Crystal; System; Theory; Remark; (+1/0) charge transition level above the VBM of amorphous Al2O3 [eV]
oxygen vacancy near the a-Al2O3/a-SiO2 interface; a-Al2O3 side, 2.6 Å from interface 1, site with 3 Al nearest neighbors; r2SCAN meta-GGA; "one site in one model; the same calculation in HSE06 missed its lab check"; 3.11